Simulation summary

[r2SCAN] calcium orthostannate (Ca2SnO4) (Pbam), temperature: 300, grain: 20: lattice thermal conductivity in its best direction at 300 K by the Boltzmann equation in r2SCAN = 17.01 W/(m K), mean lattice thermal conductivity with one isotope of each element at 300 K by the Boltzmann equation in r2SCAN = 11.64 W/(m K), share of the heat-carrying phonons' scattering that is by four-phonon collisions at 300 K by the Boltzmann equation in r2SCAN = 5.3 %, free path beyond which half of the heat is carried at 300 K by the Boltzmann equation in r2SCAN = 33.5 nm, lattice thermal conductivity along a at 300 K by the Boltzmann equation in r2SCAN = 8.70 W/(m K), lattice thermal conductivity along b at 300 K by the Boltzmann equation in r2SCAN = 8.64 W/(m K)
[r2SCAN] Ge(TeO3)2 (P21/c): lattice thermal conductivity in its best direction at 300 K by the Boltzmann equation in r2SCAN = 11.30 W/(m K)
[r2SCAN] ordered ZnSn0.5Ge0.5P2 (I-4): lattice thermal conductivity in its best direction at 300 K by the Boltzmann equation in r2SCAN = 32.77 W/(m K)
[r2SCAN] ZrAuIn (F-43m): lattice thermal conductivity in its best direction at 300 K by the Boltzmann equation in r2SCAN = 12.79 W/(m K)
[r2SCAN+rVV10] Ga5As3S3 (Pmm2): lattice thermal conductivity in its best direction at 300 K by the Boltzmann equation in r2SCAN = 19.82 W/(m K)
[r2SCAN] Ag2CdGeS4 (Pmn21), temperature: 300: lattice thermal conductivity in its best direction at 300 K by the Boltzmann equation in r2SCAN = 0.89 W/(m K), mean lattice thermal conductivity with one isotope of each element at 300 K by the Boltzmann equation in r2SCAN = 0.77 W/(m K), share of the heat-carrying phonons' scattering that is by four-phonon collisions at 300 K by the Boltzmann equation in r2SCAN = 27.2 %, free path beyond which half of the heat is carried at 300 K by the Boltzmann equation in r2SCAN = 28.6 nm, lattice thermal conductivity along a at 300 K by the Boltzmann equation in r2SCAN = 0.89 W/(m K), lattice thermal conductivity along b at 300 K by the Boltzmann equation in r2SCAN = 0.62 W/(m K)
[r2SCAN+rVV10] CuGaSnS4 (I-4): lattice thermal conductivity in its best direction at 300 K by the Boltzmann equation in r2SCAN = 11.48 W/(m K)
[r2SCAN] PbSb2O6 (P-31m): lattice thermal conductivity in its best direction at 300 K by the Boltzmann equation in r2SCAN = 7.12 W/(m K)